Computed values

- MnFeAl2 (Cmcm), (110)-oriented surface, film thickness 4.1 Å: GGA-PBEsol magnetic moment 1.1 μB/atom
- MgIr2In (Fm-3m), (110)-oriented surface, film thickness 11.1 Å: GGA-PBEsol (remark: doubtful) density of states within about 0.2 eV of the Fermi level 0.552 states/eV per atom
- ZrCr2Al4 (I4/mmm), (101)-oriented surface, film thickness 3.9 Å: r²SCAN mean distance to the nearest neighbour 2.430 Å, distance between the film's outermost nuclei 2.505 Å, shortest distance between two atoms 1.851 Å
- Ir2PdNi (R-3m), (11-20) surface, 6.7 Å film: GGA-PBEsol density of states within about 0.2 eV of the Fermi level 1.836 states/eV per atom